Calculated properties

At the HISS level, the (100) surface of BeCdSe2 (space group Pna21) (6.7 Å film) shows an ionization potential (IP) of 6.77 eV. At the DFT (PBEsol) level, IrSb2 (space group P21/c) shows a mean atomic volume of 22.0 Å3/atom.